{"compound": "rutile SnO2", "system": "-2% uniaxial strain along [001]", "method": "PBE0@PBE", "computed energy gap [eV]": 3.58, "expt.": "unstrained SnO2 (P42/mnm): band gap = 3.47 eV (298 K)"}
{"compound": "L21 Ni2MnGa", "system": "+1.5% uniaxial strain along [111], other dimensions held", "method": "GGA-PBE", "computed energy gap [eV]": 0.00, "expt.": "unstrained Ni2MnGa (phase not stated): band gap = 0 eV (metallic, no gap)"}
{"compound": "HgZnS2", "space_group": "P63mc", "method": "HSE06@PBE", "computed energy gap [eV]": 1.36}
{"compound": "BiSbSTe2", "space_group": "Pm", "method": "B3LYP", "computed energy gap [eV]": 1.05}